formula, system, method, WBI of the Si–Ge bond to the leaving group, charge of the central Si in Knizia's intrinsic atomic orbital scheme [e], charge of the departing Ge atom in the intrinsic atomic orbital basis [e], Wiberg bond order (WBO) of the forming silicon–fluorine bond
"first transition state in the aqueous cleavage of the Si-Ge bond of Si(OH)-Ge at a corner of a ten-atom cage cut from silicon and capped with H, as on a (111) face, with Si elsewhere (a cluster model of SiGe) by HF", "3 further explicit waters, etchant at 1 mol/L, associative path; at this point: Si-F forms and 2 H transfers", ωB97M-V/SMD//B3LYP-D4, 0.90, 0.78, 0.01, 0.29